Crystal & System & Theory & Remark & Result \\
\hline
gallium nitride & (Sc$_{Ga}$–Mn$_{Ga}$) defect complex, charge 0, spin 2, about Cs symmetry, nucleus: Ga with 4 N at 1.94 to 1.95 Å, 3.13 Å from the atom with the most spin, mean of 2 alike & PBEsol on HSE06 geometries & - & ⁶⁹Ga quadrupolar coupling constant C$_Q$ -2.81 MHz; net unpaired spin inside the atomic Voronoi polyhedron 0.014 electrons \\
m-ZrO$_2$($\bar{1}$11) surface without adsorbates & band of the Hf-Cl stretch of Cl bonded to Hf (one mode per cell) at the reacting site after the step HfCl4 → HfCl3* + Cl*, cell covering 1.3 square nanometres & r2SCAN+rVV10 & not checked against measurements; the product may have lower forms; less sure, as it couples to atoms that were held & infrared band strength per cell for out-of-plane polarisation 28 km/mol \\